Calculated properties

According to r²SCAN, a (20-1) slab of sodium copper oxide Na<sub>3</sub>Cu<sub>4</sub>O<sub>8</sub> [P-1] has a workfunction of 5.72 eV.
According to r²SCAN, the (010) surface of Ni5Ge3 [C2/c] (no spin) has a workfunction of 4.78 eV.